{"formula": "single Ni-for-Si substitution in the top atomic layer of the Si-terminated (112) facet of tetragonal-phase MoSi2", "case": "relaxed Ni position: off-site", "xc": "rev-vdW-DF2", "remark": "this method missed its lab check on pure metals", "energy change on replacing one Si with Ni (solid Si and ferromagnetic solid Ni reservoirs) [eV]": 0.77, "energy of the impurity at this site relative to the same kind of site 4.4 Å deep (negative means more stable here) [eV]": -0.94}